Computed values

KLu2F7 (Cmmm) by r2SCAN+rVV10 => net magnetization 0.00 μB per atom
LiNiBeSi (F-43m) by DFT (r2SCAN) => net magnetization 0.00 μB per atom
ZrTi2O3 (P-6) by DFT (r2SCAN) => net magnetization 0.00 μB per atom
Na2SrHgAs2 (Pmc21) by DFT (r2SCAN) => net magnetization 0.00 μB per atom
La3Os (Cmcm) by DFT (r2SCAN) => net magnetization 0.00 μB per atom
Rb2LiNiH6 (P-3m1) by DFT (r2SCAN) => net magnetization 0.10 μB per atom
CdI2-type Zn(OH)2 by DFT (r2SCAN) => net magnetization 0.00 μB per atom
SrGaSi (P63/mmc) by DFT (r2SCAN) => net magnetization 0.00 μB per atom
KSr3BiO6 (C2) by DFT (r2SCAN) => net magnetization 0.00 μB per atom
BiOF (Pnma) by DFT (r2SCAN) => net magnetization 0.00 μB per atom
Cu2BeZn (P4/mmm) by DFT (r2SCAN) => net magnetization 0.00 μB per atom
Cs2SnS3 (Cmcm) by r2SCAN+rVV10 => net magnetization 0.00 μB per atom
W2TcAlSi5 (P4/nmm) by DFT (r2SCAN) => net magnetization 0.00 μB per atom
ScRu2Si2 (I4/mmm) by DFT-PBEsol => net magnetization 0.00 μB per atom
ordered Hf0.5Zr0.5O2 (P21) by DFT (r2SCAN) => net magnetization 0.00 μB per atom
BiAlTeO6 (P-31c) by hybrid DFT (HSE06) => net magnetization 0.00 μB per atom
SrAlCH (P3m1) by DFT (r2SCAN) => net magnetization 0.00 μB per atom
SnP2S7 (C2) by DFT (r2SCAN) => net magnetization 0.00 μB per atom
Li2F (R-3m) by r2SCAN+rVV10 => net magnetization 0.00 μB per atom
Bi4SiO4(CO3)4 (I-42d) by hybrid DFT (HSE06) => net magnetization 0.00 μB per atom
ordered Hf0.5Zr0.5Se0.5S2.5 (Pm) by DFT (r2SCAN) => net magnetization 0.00 μB per atom
BaN (C2/m) by r2SCAN+D3 => net magnetization 0.00 μB per atom
Li4MgP2 (R-3m) by hybrid DFT (HSE06) => net magnetization 0.00 μB per atom
fluorite PaO2 by DFT (r2SCAN) => net magnetization 0.00 μB per atom